{"formula": "thallium uranium zirconium oxide (Tl2UZrO6)", "sg": "No. 225", "xc": "DFT-r2SCAN", "distance to the next valence band [eV]": 0.67}
{"formula": "CaPd2As2", "sg": "P4/nmm", "xc": "DFT-r2SCAN", "mean Bader basin volume (Ca) [Å³]": 14.1, "mean Bader basin volume (Pd) [Å³]": 20.0, "mean Bader basin volume (As) [Å³]": 20.7}
{"formula": "FeRu4Al3", "sg": "P4/mmm", "xc": "DFT-r2SCAN", "calculated band gap [eV]": 0.00}
{"formula": "Ca2Pd5Zn5 intermetallic", "sg": "No. 47", "xc": "DFT-r2SCAN", "reflectance (450 nm) [%]": 53, "reflectance (550 nm) [%]": 61, "reflectance (633 nm) [%]": 67, "reflectance (650 nm) [%]": 68}
{"formula": "high-pressure clinoenstatite (MgSiO3)", "sg": "C2/c", "xc": "DFT-HSE06", "calculated band gap [eV]": 6.64, "measured": "MgSiO3 (enstatite, Pbca): band gap = 8.8 eV (300 K, normal-incidence specular reflectance)"}
{"formula": "tantalum molybdenum selenide (TaMoSe4)", "sg": "No. 187", "xc": "r²SCAN+rVV10", "volume [Å³/atom]": 21.5}
{"formula": "sodium aluminum molybdate", "sg": "No. 164", "xc": "DFT-r2SCAN", "hole mass (in the ab plane) [m_e]": 1.9}
{"formula": "TiPd6Cu2", "sg": "C2/m", "xc": "DFT-r2SCAN", "permittivity at 633 nm (ε1)": -11, "permittivity at 633 nm (ε2)": 28}
{"formula": "AlTeBr", "sg": "No. 14", "xc": "r²SCAN+rVV10", "nearest neighbours (Al–Br) [Å]": 2.29, "nearest neighbours (Al–Te) [Å]": 2.64}
{"formula": "MgRuZn3 intermetallic", "sg": "No. 10", "xc": "DFT-r2SCAN", "formation energy [eV/atom]": -0.10}
{"formula": "calcium platinum indium germanide (Ca2Pt3InGe4)", "sg": "No. 115", "xc": "DFT-r2SCAN", "electrons per atom (filled shells, Pt 5d)": 9.1, "band centre from the Fermi level (filled shells, Pt 5d) [eV]": -3.79, "electrons per atom (filled shells, In 5s)": 1.0, "band centre from the Fermi level (filled shells, In 5s) [eV]": -6.72, "electrons per atom (filled shells, In 5p)": 2.2, "band centre from the Fermi level (filled shells, In 5p) [eV]": -4.50}
{"formula": "SrLaPt intermetallic", "sg": "No. 59", "xc": "r²SCAN+rVV10", "interband ε2 (0.5 eV)": 36, "interband ε2 (0.75 eV)": 30, "interband ε2 (1 eV)": 37, "interband ε2 (1.25 eV)": 28, "interband ε2 (1.5 eV)": 18, "interband ε2 (2 eV)": 9.7}
{"formula": "C14H9LaN2O10", "sg": "No. 2", "xc": "r²SCAN+rVV10", "bulk over shear modulus": 2.09, "longitudinal sound speed [km/s]": 4.63, "transverse sound speed [km/s]": 2.50, "mean sound speed [km/s]": 2.79, "Debye temperature [K]": 390, "minimum lattice thermal conductivity [W/(m K)]": 1.2}
{"formula": "MgPtAgIn", "sg": "F-43m", "xc": "DFT-r2SCAN", "elastic constant (C11) [GPa]": 130, "elastic constant (C12) [GPa]": 108, "elastic constant (C44) [GPa]": 64.1}
{"formula": "CaLaPd2 intermetallic", "sg": "No. 26", "xc": "DFT-r2SCAN", "states at the Fermi level per eV per atom of its element (Ca 3d)": 0.40, "states at the Fermi level per eV per atom of its element (La 5d)": 1.08, "states at the Fermi level per eV per atom of its element (La 4f)": 0.085, "states at the Fermi level per eV per atom of its element (Pd 4d)": 0.12}
{"formula": "Sc3CoSn2 intermetallic", "sg": "No. 62", "xc": "DFT-r2SCAN", "sizes of spin moments (with spin-orbit coupling, Co) [μB]": 1.21}